DFT results

Formula, Symmetry, System, Method, Mean atomic volume [Å³ per atom]
SnTe₂ (tin ditelluride), Fd3̄m, -, PET-OMat-S (machine-learned potential), 33.2
La₂NiZnS₆, R3̄, under an applied pressure of 4 GPa, PET-OMAD-S (machine-learned potential), 18.2
SnGeS2, Pmc21, -, vdW-DF-C09, 22.0
spinel MgIn2O4, Fd-3m, -, r2SCAN, 12.8